Calculated properties

1. fluorinated m-HfO2(-111), F areal density 18.3 × 10¹⁴ cm⁻², ligand transfer F* + HCOOH → HCOO* + HF, which hands HCOO to a top Hf atom (originally bonded to 5 F and 3 O), simulation cell with a 1.31 nm² cross-section parallel to the surface: r2SCAN+rVV10 (remark: the saddle may be that of another motion; the starting site has a lower form; the surface is metastable, as it has a lower form) r(O-Hf) at the TS, bond formed 2.21 Å, r(H-F) at the TS, bond formed 0.95 Å, H-O separation at the saddle point (bond broken in the reaction) 2.33 Å, F-Hf separation at the saddle point (bond broken in the reaction) 2.22 Å, lower bound on the imaginary frequency of the first-order saddle point 411 1/cm